Calculated properties

Task: estimate the r2SCAN and r2SCAN+rVV10 result for antiperovskite K₃OBr.
Answer: frequency of the highest polar LO mode 346 1/cm

Q: What does DFT-r2SCAN give for BiPtSbO₆ (P3̄1c, #163)?
A: The frequency of the highest polar LO mode is 656 1/cm.

Task: estimate the r2SCAN and r2SCAN+rVV10 result for CuC₂NH₂Br (P1̄, #2).
Answer: frequency of the highest polar LO mode 3177 1/cm

Q: What does r2SCAN and r2SCAN+rVV10 give for K2C4O2S2·2H2O (P21/c)?
A: The frequency of the highest polar LO mode is 3665 1/cm.

Task: estimate the r2SCAN and HSE06 result for Sr₆MgRu₂O₁₂ (C2/m, #12).
Answer: frequency of the highest polar LO mode 800 1/cm

Task: estimate the DFT-r2SCAN result for SrSeO₄ (strontium selenate) (P2₁/c, #14).
Answer: frequency of the highest polar LO mode 950 1/cm

Task: estimate the r2SCAN and r2SCAN+rVV10 result for Ba₄O₃ (P4̄3m, #215).
Answer: frequency of the highest polar LO mode 351 1/cm

Task: estimate the r2SCAN and r2SCAN+rVV10 result for PbV₂O₆ (lead metavanadate) (C2/m, #12).
Answer: frequency of the highest polar LO mode 1021 1/cm

Q: What does r2SCAN+U and HSE06 give for Ni₂ZrSnO₆ (R3, #146)?
A: The frequency of the highest polar LO mode is 719 1/cm.

Task: estimate the DFT-r2SCAN result for wurtz-stannite Li₂CdSnS₄.
Answer: frequency of the highest polar LO mode 418 1/cm

Task: estimate the DFT-r2SCAN result for Rb₂HfF₆ (rubidium hexafluorohafnate) (P3̄m1, #164).
Answer: frequency of the highest polar LO mode 546 1/cm

Task: estimate the r2SCAN and HSE06 result for Na₂Mn₂Se₃ (C2/c, #15).
Answer: frequency of the highest polar LO mode 262 1/cm

Task: estimate the DFT-r2SCAN result for Mg₂PN₃ (Cmc2₁, #36).
Answer: frequency of the highest polar LO mode 1123 1/cm

Q: What does DFT-r2SCAN give for Cu₂ZnGeTe₂S₂ (C2, #5)?
A: The frequency of the highest polar LO mode is 341 1/cm.

Q: What does r2SCAN and r2SCAN+rVV10 give for C₁₂H₁₂Br₂CdN₂O₂ (P1̄, #2)?
A: The frequency of the highest polar LO mode is 3199 1/cm.

Q: What does DFT-r2SCAN give for SrZnAsF (P4/nmm, #129)?
A: The frequency of the highest polar LO mode is 373 1/cm.